Calculated properties

crystal & system & theory & remark & result \\
\hline
acac overlayer on the (0001) face of ruthenium & 1.02 nm² cell, acac: acetylacetonate & optB88-vdW//rev-vdW-DF2 & not checked against measurements & mean formation energy per adsorbate at 1.0 per nm², referenced to CH$_4$(g), H$_2$O(g) and H$_2$(g) 3.49 eV; mean formation energy per adsorbate at 2.0 per nm², referenced to CH$_4$(g), H$_2$O(g) and H$_2$(g) 3.57 eV; mean formation energy per adsorbate at 2.9 per nm², referenced to CH$_4$(g), H$_2$O(g) and H$_2$(g) 3.79 eV; mean formation energy per adsorbate at 3.9 per nm², referenced to CH$_4$(g), H$_2$O(g) and H$_2$(g) 4.12 eV; mean formation energy per adsorbate at 4.9 per nm², referenced to CH$_4$(g), H$_2$O(g) and H$_2$(g) 4.49 eV \\
P adatoms on the Si-terminated (011) surface of IrSi (axes b < a < c) & 1.57 nm² cell & RPBE//rev-vdW-DF2 & not checked against measurements; the surface itself rearranges; lies above a mixture of thinner and denser layers in rev-vdW-DF2 & E$_f$ per adsorbate at 11.4 nm⁻² (average, referenced to PH$_3$(g) and H$_2$(g)) -0.40 eV \\
adlayer of IrCp on Ir(111) & 1.03 nm² cell & optB88-vdW//rev-vdW-DF2 & not checked against measurements; a forced packing, past saturation & average formation energy per adsorbate at a coverage of 4.8 nm⁻², relative to bulk Ir and gas-phase CH$_4$ and H$_2$ 5.81 eV \\
copper (111) surface with adsorbed CH$_3$O & 0.9 nm² cell & rev-vdW-DF2 & the surface itself rearranges; at best metastable in rev-vdW-DF2; a forced packing, past saturation & mean formation energy per adsorbate at 11.1 per nm², referenced to CH$_4$(g), H$_2$O(g) and H$_2$(g) 1.62 eV \\
SiH$_3$/ZrSi$_2$(021) adlayer (Si-terminated substrate, axes c < a < b) & 0.92 nm² cell & RPBE//rev-vdW-DF2 & not checked against measurements & E$_f$ per adsorbate at 7.6 nm⁻² (average, referenced to SiH$_4$(g) and H$_2$(g)) 0.15 eV \\
Cl adatom overlayer on Al/Sc-terminated Al$_3$Sc(111) & 1.16 nm² cell & RPBE//rev-vdW-DF2 & not checked against measurements & average formation energy per adsorbate at a coverage of 0.9 nm⁻², relative to gas-phase Cl$_2$ -2.23 eV; average formation energy per adsorbate at a coverage of 3.4 nm⁻², relative to gas-phase Cl$_2$ -2.20 eV; average formation energy per adsorbate at a coverage of 5.2 nm⁻², relative to gas-phase Cl$_2$ -2.13 eV; average formation energy per adsorbate at a coverage of 6.9 nm⁻², relative to gas-phase Cl$_2$ -2.06 eV; average formation energy per adsorbate at a coverage of 8.6 nm⁻², relative to gas-phase Cl$_2$ -1.95 eV; average formation energy per adsorbate at a coverage of 10.3 nm⁻², relative to gas-phase Cl$_2$ -1.87 eV \\
CH$_3$O adlayer on the Al/Ni-terminated NiAl(110) surface & 0.94 nm² cell & r²SCAN+rVV10//rev-vdW-DF2 & not checked against measurements; the surface itself rearranges; at best metastable in rev-vdW-DF2 & mean formation energy per adsorbate at 11.7 per nm², referenced to CH$_4$(g), H$_2$O(g) and H$_2$(g) 0.69 eV \\
CN-covered Ni/Si-terminated NiSi(010) (b < a < c setting) & 1.16 nm² cell & optB88-vdW//rev-vdW-DF2 & not checked against measurements & mean formation energy per adsorbate at 0.9 per nm², referenced to CH$_4$(g), NH$_3$(g) and H$_2$(g) 1.97 eV; mean formation energy per adsorbate at 5.2 per nm², referenced to CH$_4$(g), NH$_3$(g) and H$_2$(g) 2.03 eV; mean formation energy per adsorbate at 6.9 per nm², referenced to CH$_4$(g), NH$_3$(g) and H$_2$(g) 2.19 eV; mean formation energy per adsorbate at 7.8 per nm², referenced to CH$_4$(g), NH$_3$(g) and H$_2$(g) 2.34 eV \\
overlayer of C atoms on the mixed Si/Ti termination of C54-type TiSi$_2$(131) (axes chosen so that a < b < c) & 1.11 nm² cell & optB88-vdW//rev-vdW-DF2 & not checked against measurements; the surface itself rearranges & E$_f$ per adsorbate at 0.9 nm⁻² (average, referenced to CH$_4$(g) and H$_2$(g)) 1.64 eV; E$_f$ per adsorbate at 5.4 nm⁻² (average, referenced to CH$_4$(g) and H$_2$(g)) 1.75 eV; E$_f$ per adsorbate at 7.2 nm⁻² (average, referenced to CH$_4$(g) and H$_2$(g)) 1.84 eV; E$_f$ per adsorbate at 12.7 nm⁻² (average, referenced to CH$_4$(g) and H$_2$(g)) 2.01 eV \\
layer of I adatoms on Si-terminated RhSi (011) (MnP-type, axes b < a < c) & 1.58 nm² cell & RPBE//rev-vdW-DF2 & not checked against measurements; lies above a mixture of thinner and denser layers in rev-vdW-DF2 & average formation energy per adsorbate at a coverage of 8.2 nm⁻², relative to gas-phase I2 -0.58 eV; average formation energy per adsorbate at a coverage of 8.8 nm⁻², relative to gas-phase I2 -0.49 eV \\
an adlayer of EtCp on Al/Co-terminated CoAl(110) & 1.6 nm² cell & rev-vdW-DF2 & not checked against measurements; lies above a mixture of thinner and denser layers in rev-vdW-DF2 & E$_f$ per adsorbate at 3.1 nm⁻² (average, referenced to CH$_4$(g) and H$_2$(g)) 5.99 eV \\
an adlayer of OH on Al-terminated Al3Ta(110) & 1.4 nm² cell & RPBE//rev-vdW-DF2 & not checked against measurements; the surface itself rearranges; at best metastable in rev-vdW-DF2 & E$_f$ per adsorbate at 20.1 nm⁻² (average, referenced to H$_2$O(g) and H$_2$(g)) -0.59 eV \\
cobalt (0001) surface with adsorbed BH & 0.85 nm² cell & r²SCAN+rVV10//rev-vdW-DF2 & not checked against measurements; lies above a mixture of thinner and denser layers in rev-vdW-DF2; its magnetic state may differ from rev-vdW-DF2's & E$_f$ per adsorbate at 9.4 nm⁻² (average, referenced to BH$_3$(g) and H$_2$(g)) -1.38 eV; E$_f$ per adsorbate at 16.5 nm⁻² (average, referenced to BH$_3$(g) and H$_2$(g)) -1.20 eV \\
adlayer of OH on the Si termination of CoSi$_2$(111) & 1.12 nm² cell & optB88-vdW//rev-vdW-DF2 & not checked against measurements; lies above a mixture of thinner and denser layers in rev-vdW-DF2 & E$_f$ per adsorbate at 3.6 nm⁻² (average, referenced to H$_2$O(g) and H$_2$(g)) -0.95 eV \\
acac overlayer on the (111) face of molybdenum & 1.2 nm² cell, acac: acetylacetonate & r²SCAN+rVV10//rev-vdW-DF2 & not checked against measurements & mean formation energy per adsorbate at 0.8 per nm², referenced to CH$_4$(g), H$_2$O(g) and H$_2$(g) 2.69 eV; mean formation energy per adsorbate at 1.7 per nm², referenced to CH$_4$(g), H$_2$O(g) and H$_2$(g) 2.71 eV; mean formation energy per adsorbate at 2.5 per nm², referenced to CH$_4$(g), H$_2$O(g) and H$_2$(g) 2.96 eV; mean formation energy per adsorbate at 3.3 per nm², referenced to CH$_4$(g), H$_2$O(g) and H$_2$(g) 3.27 eV; mean formation energy per adsorbate at 4.2 per nm², referenced to CH$_4$(g), H$_2$O(g) and H$_2$(g) 3.89 eV \\
overlayer of NH$_2$ species on the ScSi(010) slab terminated by both Sc and Si atoms (bulk axes c < a < b) & 1.16 nm² cell & r²SCAN+rVV10//rev-vdW-DF2 & not checked against measurements; the surface itself rearranges; lies above a mixture of thinner and denser layers in rev-vdW-DF2 & E$_f$ per adsorbate at 11.2 nm⁻² (average, referenced to NH$_3$(g) and H$_2$(g)) -0.81 eV \\